DFT results

At the HSE06 level, monoclinic Ga2Se3 shows a calculated minimum direct band gap of 2.14 eV. In the lab, it shows a band gap of 1.98 eV (β, 300 K, electrical).

At the HSE06 level, orthorhombic AuNa2Sb [#63] shows a calculated minimum direct band gap of 0.72 eV.

At the HSE06 level, tetragonal Ba2GdMoO6 [#87] shows a calculated minimum direct band gap of 1.41 eV.

According to HSE06, LuScN2 [R-3m] has a calculated minimum direct band gap of 1.75 eV.